Simulation summary

NiPtCu3 in #44 by r2SCAN → density of states within about 0.2 eV of the Fermi level 0.787 states/eV per atom